DFT results

We ran PET-OMat-S+D3(BJ) (machine-learned potential) on Sn_Al in AlGa₃O₆ in R3 (sublattice concentration 1/4) and found that its substitution energy is 4.87 eV.

When P_S (site 3 of 4) in NbW₃S₈ in P6̄m2 (sublattice concentration 1/24) is calculated with PBE+D3(BJ), the lattice constant a is 3.194 Å, the lattice constant c is 23.93 Å, the mean distance from the doped site to its 3 nearest neighbours is 2.424 Å and the change in volume per atom is -0.254 %.

When Cs₄H₄SeS₃O₁₆ in P1 is calculated with SevenNet-0 (machine-learned potential), the volume is 18.0 Å³ per atom.

When Hf2GeN4 in Imma is calculated with r²SCAN, the mean distance from Hf to its 4 nearest neighbours is 2.103 Å.